Crystal; Symmetry; System; Functional; Result
Ca₂Li₂STeF₂; P4mm; -; LDA; mean electron effective mass 0.42 m_e
Hf₂Ni₂AlAs; I-42d; under uniaxial strain of +2% in the [001] direction; r2SCAN+rVV10; volume 17 Å³/atom